| crystal | case | functional | remark | mean Bader charge of the cations in cation layer 1, counted inward from the surface and averaged over the two faces [e] | mean Bader charge of the cations in cation layer 2, counted inward from the surface and averaged over the two faces [e] | mean Bader charge of the cations in cation layer 3, counted inward from the surface and averaged over the two faces [e] |
|---|---|---|---|---|---|---|
| slab model of the monoclinic HfO$_2$ (-111) surface (P21/c, free-standing, 5 cation layers) | 4 HF adsorbed on each surface per 44 Å² cell | r2SCAN+rVV10 | not checked against measurements | 2.70 | 2.65 | 2.66 |